DFT results

A (001)-oriented surface of Cs2Au3 (space group Immm, #71) was studied in r2SCAN+rVV10, where its specific surface energy equals 0.28 J/m².
A (111)-oriented surface of Rh3ZnGa2 (space group P4/mmm, #123) was studied in r2SCAN meta-GGA, where its specific surface energy equals 1.98 J/m².
Within HSE06 hybrid DFT, Mg14CdZnO16 (space group P4/mmm) is found to have a volume per atom of 9.6 Å³/atom.
Within r2SCAN+rVV10, Cs4BeBiAs (space group P21/m, #11) is found to have a D_calc of 4.18 g/cm^3, an energy above the convex hull of competing phases of 52 meV atom⁻¹ and an E_coh per atom of 2.31 eV/atom.
MgV2N3 (space group P63/mmc, #194) was studied in r2SCAN meta-GGA, where its volume per atom equals 8.8 Å³/atom.
Within r2SCAN meta-GGA, TiMoC2 (space group P21/c, #14) is found to have a volume per atom of 10.2 Å³/atom.
Li2MgSn2Te4 (space group R-3m, #166) was studied in r2SCAN+rVV10, where its volume per atom equals 27.8 Å³/atom.
SbBO4 (space group I41/amd, #141) was studied in HSE06 hybrid DFT, where its total magnetic moment per atom equals 0.00 μ_B/atom.
Sc3BN (space group R-3m, #166) was studied in DFT (PBEsol), where its formation enthalpy equals -1.10 eV/atom.
Within Boltzmann transport with scattering in proportion to the density of states (r2SCAN's bands fitted to HSE06's, with spin-orbit coupling), CdSbAs (space group I212121, #24) (temperature: 600, bands: hse06) is found to have a thermopower of the undoped material at 600 K with DOS-proportional scattering of -240 uV/K.
CsNiO2 (space group C2/m, #12) (temperature: 300) was studied in HSE06 hybrid DFT, where its relative weight of the four-phonon channel in the scattering of phonons that carry heat, from HSE06-based Boltzmann transport at room temperature equals 23.1 % and its thermal-conductivity-weighted median phonon mean free path at room temperature from HSE06 BTE calculations equals 5.8 nm.
Within AMSET without the carriers' screening of phonons (r2SCAN's bands fitted to HSE06's, with spin-orbit coupling), TlIn3S3 (space group Pnnm, #58) (temperature: 300, bands: hse06, carriers: electrons, doping: 19) is found to have a thermoelectric power from AMSET for 10¹⁹ electrons/cm³ at room temperature of -150 uV/K, a peak n-type thermoelectric power factor S²σ at room temperature from AMSET of 5.1 μW/(cm K²), an n-type PF_max at room temperature (AMSET, best axis) of 6.9 μW/(cm K²), an AMSET peak σS² along the most favourable axis divided by σS² along the least favourable axis at equal n-type doping and 300 K of 1.5 and a zT_max (n-type, 300 K, assumed κ_lat) of 0.11.
A (11-20)-oriented surface of Na2LiTaNb2O6 (space group R3m, #160) was studied in r2SCAN meta-GGA, where its ionization energy equals 2.66 eV.
Ag2PtO3 (space group C2/m, #12) was studied in r2SCAN meta-GGA, where its D_calc equals 9.13 g/cm^3, its energy above the convex hull of competing phases equals 41 meV atom⁻¹ and its E_coh per atom equals 3.66 eV/atom.
YBiTe (space group P4/nmm, #129) was studied in r2SCAN+rVV10, where its formation enthalpy equals -1.20 eV/atom.
Within r2SCAN, for the best-conducting or the mean polarisation, Sc2ZrN3 (space group P-3m1, #164) is found to have a photon energy at which the interband ε_2 reaches 1 for the best-conducting or the mean polarization of 0.49 eV and an energy of the lowest-lying plasmon mode for the most conducting or the mean polarization of 2.01 eV.
Within r2SCAN with the gap of HSE06, with independent particles, ordered Hf0.5Ti0.5O2 (space group Pca21, #29) is found to have an optical constant k of the film at 365 nm of 0.00 and a film n at 365 nm of 2.41.
Li2MnF4 (space group P4122) was studied in r2SCAN+U (remark: the magnetic order is undecided), where its total magnetic moment per atom equals 0.71 μ_B/atom.
A (11-21)-oriented surface of Zr3NiRuRhIn3 (space group P-6, #174) (spin-paired calculation) was studied in r2SCAN meta-GGA, where its specific surface energy equals 1.50 J/m².
Within r2SCAN meta-GGA, Tl2Ta3NbO11 (space group C2221, #20) is found to have a total magnetic moment per atom of 0.00 μ_B/atom.
Mo3AlGe4Si (space group C2) was studied in r2SCAN meta-GGA, where its formation enthalpy equals -0.19 eV/atom.
A (120)-oriented surface of beta-Ta3Ge was studied in DFT (PBEsol), where its specific surface energy equals 2.54 J/m².
Within HSE06 hybrid DFT, Li3LuAt6 (space group P312, #149) is found to have a theoretical smallest direct gap of 3.29 eV.
A (111)-oriented surface of Ga4Ti4Ta3NbO24 (space group Pm, #6) was studied in r2SCAN+rVV10, where its specific surface energy equals 1.44 J/m².